We ran r²SCAN on SnInBa (P3m1, trigonal) and found that its volume is 35.6 Å³ per atom. When RaLaMn2O6 (P4/mmm) is calculated with r²SCAN, the density is 7.79 g/cm³, the energy above competing phases is 42 meV/atom, the cohesive energy is 5.64 eV/atom and the states at Fermi level is 0.10 per eV per atom. We ran r²SCAN on Li6Mn2O5 (C2) and found that its largest atomic moment is 3.75 μB, its magnetisation is 0.00 T and its lead of parallel spins over the best other order is -230 meV per magnetic atom. When OsSr2H6 (Fm-3m, cubic) is calculated with HSE06, the calculated least direct gap is 3.73 eV. When inverse spinel In2NiS4 (Imma, orthorhombic) is calculated with r²SCAN, the formation energy is -0.69 eV per atom. We ran r²SCAN on CsAlF4 (P-62m) and found that its shear modulus is 24 GPa and its Young's modulus is 61 GPa. When SbTeCl (P3m1, trigonal) is calculated with HSE06, the calculated least direct gap is 1.55 eV. We ran r²SCAN on TaOsNa2O6 (P21/m, monoclinic) and found that its net magnetic moment is 0.00 μB per atom. We ran r²SCAN+U on OsPtFeO6 (P312, trigonal) and found that its net magnetic moment is 0.22 μB per atom. When Y2CI (P63/mmc, hexagonal) is calculated with r²SCAN+rVV10, the volume is 22.4 Å³ per atom. We ran PBE on IrSr2H5 (I4mm, tetragonal) and found that its formation energy is -0.59 eV per atom. When HgPb3S4 (Amm2, orthorhombic) is calculated with r²SCAN, the volume is 26.8 Å³ per atom. When Th2N2Te (I4/mmm, tetragonal) is calculated with HSE06, the calculated least direct gap is 2.34 eV. We ran PBE0 on LiPO2F2 (Cc) and found that its formation energy is -2.63 eV per atom. When tetragonal NbGdO4 is calculated with r²SCAN+rVV10, the largest atomic moment is 6.88 μB, the magnetisation is 0.00 T and the lead of parallel spins over the best other order is -1 meV per magnetic atom. When NiFeB2 (Pmc21, orthorhombic) is calculated with PBE, the bulk modulus is 291 GPa.